hydroxylated α-cristobalite SiO2(101) (single silanols, 4.9 OH/nm²), band of the symmetric C-H stretch of CH3 bonded to C (one mode per cell) at the reacting site after the step O-MoCl4* + AlEt3 → O-MoEtCl3* + AlEt2Cl (earlier: MoCl5 binds at O-H and loses Cl as HCl), 1.6 nm² cell
functional: r2SCAN+rVV10
remark: the product may have lower forms
mean bond length ⟨r⟩ of the stretching bonds: 1.094 Å
longitudinal interatomic force constant (Cartesian IFC) of the bond: 29.6 eV/Å²

a-InGaZnO4 (6.9 OH/nm²), band of the Mo-O stretch of O bonded to Mo (the higher in wavenumber of 2 such; one mode per cell) at the reacting site after the step O-H* + O-MoO2Cl* → (O)2MoO2* + HCl (earlier: MoO2Cl2 binds at O-H and loses Cl as HCl), 1.2 nm² cell
functional: PBEsol
remark: one small patch, and a learned potential made the glass; the product may have lower forms
mean bond length ⟨r⟩ of the stretching bonds: 1.695 Å